Calculated properties

(100) FeCoSi₂ surface in P2₁, t_film = 4.4 Å
functional: HSE03
calculated energy band gap: 0.00 eV

ordered HfS₀.₅Se₀.₅Te in P3m1, zirconium substitutional on hafnium (Zr_Hf) (site 2 of 4), on 1 of 12 sublattice sites
functional: PBE+D3(BJ)
substitution energy E_sub: -0.19 eV

TaMoSe4 in P-6m2
functional: PBEsol
D(E) averaged from about 0.4 eV below to about 0.4 eV above E_F: 0.369 states/eV per atom

Pt₂CuAl₂ in P3m1, cobalt substitutional on platinum (Co_Pt) (next to 5 Al, 3 Cu and 3 Pt), on 1 of 12 sublattice sites
functional: LDA
remark: doubtful: it includes the strain energy of another functional's geometry
substitution energy E_sub: 1.09 eV

CaCd₃C₄O₁₂ in P1̄
functional: PBE
volume: 12.5 Å^3/atom

VSi₂ (vanadium disilicide) in P3₁12, arsenic substitutional on silicon (As_Si), on 1 of 18 sublattice sites
functional: PBE
substitution energy E_sub: 0.65 eV

Sc4InGa3N8 in P2/m
functional: PBEsol
Hill shear modulus: 128.8 GPa
isotropic Young's modulus in the Voigt–Reuss–Hill (VRH) scheme: 310.7 GPa
ω_max(Γ) of the simulation cell: 658.1 1/cm

(0001) Pt₂Ga₃ surface in P3̄m1, t_film = 15.8 Å
functional: PBE
remark: doubtful: it includes the strain energy of another functional's geometry
surface energy per unit area: 0.98 J/m²

IrInBi in F-43m
functional: PET-OMAD-S (machine-learned potential)
ΔE_f: -0.04 eV atom⁻¹

ordered W₀.₇₅Mo₀.₂₅S₂ in Pmm2, neutral missing tungsten atom (v_W) (site 3 of 3), 24-site supercell
functional: HSE06
remark: doubtful: the moment doesn't fit the electron count, so bands are partly filled on this k-mesh
calculated HOMO-LUMO gap: 0.000 eV
net spin magnetic moment per cell: 1.499 μ_B
max. atomic spin moment m_s: 0.186 μ_B

(110) ordered W₀.₅Mo₀.₅Si₂ surface in Imma, t_film = 7.8 Å
functional: PBEsol
surface energy per unit area: 2.80 J/m²

TiW₄ in R3̄m
functional: PBE
D(E) averaged from about 0.2 eV below to about 0.2 eV above E_F: 0.458 states/eV per atom

ordered AlSe₀.₇₅S₀.₂₅ in P3m1, iron substitutional on aluminum (Fe_Al) (site 2 of 4), on 1 of 16 sublattice sites
functional: vdW-DF-cx
remark: doubtful
net spin magnetic moment per cell: 3 μ_B

Rh2CoNiTiAl3 in Amm2
functional: PET-OMat-S (machine-learned potential)
bulk modulus: 170 GPa

(001) FeB-type lanthanum monosilicide surface, t_film = 5.9 Å
functional: LDA
E_vac − E_F: 3.13 eV

cubic aluminium nitride in F4̄3m
functional: PBEsol
lattice parameter a: 4.376 Å
ρ: 3.248 g/cm3
average nearest-neighbour interatomic distance: 1.895 Å
mean nearest-neighbour (NN) distance of aluminum for a coordination number of 4: 1.895 Å
experiment: a = 4.38 Å (zincblende); AlN (hexagonal, P63mc): density = 3.28 g/cm³